Al2O3 film on the As-terminated GaAs(001) substrate, mean line of the regular Ga atoms inside the GaAs in a stack / PBEsol on HSE06 geometries (remark: one small model of the interface) / SD of the initial-state Ga 2p CLS over atomic sites: 0.04 eV
pseudomorphic Al0.25Ga0.75As on GaAs(001), mean line of the regular Ga atoms inside the GaAs in a stack / PBEsol on HSE06 geometries (remark: one small model of the interface; the alloy is an ordered stand-in) / SD of the initial-state Ga 2p CLS over atomic sites: 0.00 eV